Calculated properties

At the GGA-PBEsol level, Mn4Bi3 [C2/m] shows a magnetic moment of 1.6 μ_B/atom.
According to GGA-PBEsol, CoCu₂Ca₂O₂S₂ [I4/mmm, no. 139] has a magnetic moment of 0.2 μ_B/atom.